Simulation summary

At the r2SCAN+rVV10 level, Ag15Pd (P-6m2) shows a contribution of {0001} to the surface area of the equilibrium crystal shape (ECS) of 17 %.
At the r2SCAN level, the (0001) surface of MgNbO3 (P-3c1) shows a surface energy γ of 1.83 J m-2.
According to r2SCAN, Ca5Ge2Po2 (I41/acd) has a formation energy of -1.16 eV atom⁻¹.
At the HSE06 level, SnHgCs2S4 (P21/c) shows a calculated min. direct gap of 3.07 eV.
According to r2SCAN, Zr2ScN3 (Immm) has a V/N of 11.8 A^3/atom.
At the r2SCAN+U level, ZnCu16Gd7O32 (P1) shows a V/N of 11.0 A^3/atom.
According to r2SCAN+rVV10, ZnRbP (P63/mmc) has a crystal density of 3.92 g/cm³, an energy relative to the most stable decomposition products of -88 meV per atom and a cohesive energy per atom of 2.57 eV atom⁻¹.
At the r2SCAN level, Ti3C2As (R-3m) shows a crystal density of 5.51 g/cm³, an energy relative to the most stable decomposition products of 9 meV per atom, a cohesive energy per atom of 6.36 eV atom⁻¹ and a N(EF) of 0.47 per eV per atom.
According to r2SCAN, Al8Th3La (Cmcm) has a V/N of 23.0 A^3/atom.
At the r2SCAN+rVV10 level, LaKO2 (R-3m) shows a crystal density of 4.76 g/cm³, an energy relative to the most stable decomposition products of -115 meV per atom and a cohesive energy per atom of 5.61 eV atom⁻¹. In experiments on it, the density is 4.72 g/cm³ (α-NaFeO2 type, X-ray density).
According to HSE06, Mg2AlO5B (Pbam) has a calculated bandgap of 7.27 eV.
At the r2SCAN level, W2ScB3 (Cmcm) shows a magnetic moment of 0.00 Bohr magnetons per atom.
According to r2SCAN, Hg3O5As (P21/c) has a formation energy of -0.80 eV atom⁻¹.
According to r2SCAN+U+rVV10, WMo2O6 (P42/mnm) has a shear modulus of elasticity of 75 GPa and an elastic modulus (E) of 203 GPa.
According to r2SCAN+rVV10, Rb2Ge2SiO7 (Cc) has a shear modulus of elasticity of 27 GPa and an elastic modulus (E) of 70 GPa.
According to r2SCAN, AuZr2N (P63/mmc) has a V/N of 16.5 A^3/atom.
According to r2SCAN+rVV10, the (110) surface plane of zinc diselenite (ZnSe2O5) (Pbcn) has a surface energy γ of 0.55 J m-2.
At the r2SCAN level, Ba4Au2Sc2HfO8 (I4/mmm) shows an electronic dielectric constant of 5.70, a lowest optical phonon frequency ω_opt(Γ) of -14 cm-1 and a maximum zone-center phonon frequency with LO-TO splitting of 761 cm-1.
According to r2SCAN, Sn4InSb (R-3m) has a V/N of 34.7 A^3/atom.
According to r2SCAN, the AlTi3GeSi4 (001) surface (Cmcm) has a work function φ of 4.48 eV.
According to r2SCAN+rVV10, a neutral Se vacancy in KLa2AsSe2 (P-3m1) has a change in total supercell magnetisation on introducing a vacancy of 1.05 μB.
According to HSE06, MgSnC2O6 (R-3) has a calculated min. direct gap of 5.03 eV, a crystal density of 3.79 g/cm³ and an energy relative to the most stable decomposition products of 72 meV per atom.
At the r2SCAN level, Zn7Ir22Nb7 (C2/m) shows a crystal density of 16.78 g/cm³, an energy relative to the most stable decomposition products of 60 meV per atom, a cohesive energy per atom of 6.41 eV atom⁻¹ and a N(EF) of 0.36 per eV per atom.
At the r2SCAN level, Pb3Sc4 (I-43d) shows an incompressibility of 70 GPa.
According to r2SCAN+U, Cr5O12 (Pbcn) has a maximum local moment m_max of 2.33 μB, a magnetization of 0.00 T and a ferromagnetic stabilization energy relative to the lowest competing magnetic order of -12 meV per magnetic atom.
At the HSE06 level, Cu2MgGeSe4 (I-4) shows a calculated min. direct gap of 1.27 eV.
According to r2SCAN, Ti8ScMn3Ni4O24 (R3) (remark: the magnetic order is undecided) has a maximum local moment m_max of 4.03 μB, a magnetization of 0.06 T, an absolute DOS spin polarization at EF of 100 % and a ferromagnetic stabilization energy relative to the lowest competing magnetic order of -2 meV per magnetic atom.
According to HSE06, Cd6TiO8 (Fm-3m) has a calculated bandgap of 1.67 eV.
At the r2SCAN level, Nb6AsS7 (P-6) shows a formation energy of -1.21 eV atom⁻¹.
At the HSE06 level, ZnSiS3 (C2/m) shows a calculated min. direct gap of 3.84 eV, a crystal density of 2.66 g/cm³ and an energy relative to the most stable decomposition products of 69 meV per atom.
According to HSE06+D3, Cd4S4HCl (P21/m) has a calculated min. direct gap of 2.64 eV, a calculated Eg (with SOC) of 2.63 eV, a crystal density of 4.38 g/cm³ and an energy relative to the most stable decomposition products of 28 meV per atom.
At the r2SCAN level, Mn7WP12O48 (P1) shows a crystal density of 3.63 g/cm³, an energy relative to the most stable decomposition products of 51 meV per atom, a cohesive energy per atom of 5.19 eV atom⁻¹ and a N(EF) of 0.31 per eV per atom.